At the r2SCAN level, the P_Si–H complex near the Si(001)/HfO₂ interface (interface 1 (HfO₂ on the upper Si(001) face), 0.4 Å into the Si) (remark: one site in one model; the passivant doesn't stay bonded at the defect; includes a wider rearrangement of the stack; not checked against measurements) shows a binding energy (positive if bound) relative to a free H atom (charge -1 before and after) of 1.06 eV. At the PBEsol level, perovskite-type BaZrO₃ incorporating 1 Y on the Zr sublattice and 1 H in the interstices per 8 formula units (most favorable arrangement found, cell and ions relaxed, space group P1, pseudo-cubic axes with a ≤ b ≤ c, monodomain fixed-strain response at 0 K) (remark: the same calculation in r2SCAN+rVV10 missed its lab check; the cell is polar, so this may be a frozen ferroelectric's response) shows a lowest principal static permittivity of 42.7, a middle principal static permittivity of 49.3 and a highest principal static permittivity of 62.2. At the LC-ωPBE-D3(BJ)/SMD//B3LYP-D4 level, the aqueous cleavage of the Si-O bond of Si(C₆H₅)(OH)₂-OSiH₃ (a cluster model of a low-k film or a silane's monolayer) by H₃PO₄ (with 3 extra explicit water molecules and 1 M etchant, via an associative route) (remark: this method missed its lab check; in ωB97M-V/SMD it lies below a neighboring minimum, so is no barrier from that side) shows a Gibbs energy of the first transition state relative to the separated reactants (Si-O forms, 25 °C) of 54.8 kJ/mol. According to HSE06+rVV10 on r2SCAN+rVV10 geometries, single Zr atom on free-standing monolayer 1H-MoSe₂ with a V_MoSe6 vacancy complex (one Mo and its six Se neighbours missing) (remark: not checked against measurements; the empty opening is metastable; a trap on the path costs more to leave; leaving the opening costs more) has a barrier to pass through the sheet from where it lands of 0.00 eV.